DFT results

With HSE06, we obtain for a Cd dopant on an Al site (Cd(Al)) (site 5 of 5) in Ag3Al5 in P4mm (1-in-20 replacement) an energy of substitution of 0.20 eV.
With r2SCAN, we obtain for the (110) MgSc4Zr surface in P4/mmm (slab thickness = 11.3 Å) an E_vac − E_F of 3.08 eV.
With r2SCAN+D3(BJ), we obtain for a Bi dopant on a Se site (Bi(Se)) (site 4 of 4) in In3GaTe2Se2 in P3m1 (1-in-12 replacement) (remark: doubtful: the moment doesn't fit the electron count, so bands are partly filled on this k-mesh) a net spin magnetisation per cell of 0.547 μB and a largest on-site spin moment of 0.086 μB.
With HSE06, we obtain for an Au dopant on an Ir site (Au(Ir)) (next to 12 Ir) in CrIr7 in Fm-3m (1-in-28 replacement) (remark: doubtful) a net spin magnetisation per cell of 8.224 μB.
Calculations on Rh2InSn in I4/mmm with SCAN+rVV10 yield an atomic volume of 16.4 Å3/atom.
Calculations on the (10-10) Hf6VAs2 surface in P-62m (slab thickness = 19.1 Å) with HISS yield a computed band-gap energy of 0.00 eV.
Calculations on the (110) surface of Cu2ZrS3 in C2/m (10.9 Å film) with HISS yield a computed E_g (direct) of 2.112 eV.
Calculations on the (11-20) GaAlPAs surface in P3m1 (slab thickness = 7.8 Å) with PET-OMat-S (machine-learned potential) yield a surface energy per unit area of 0.62 J m⁻².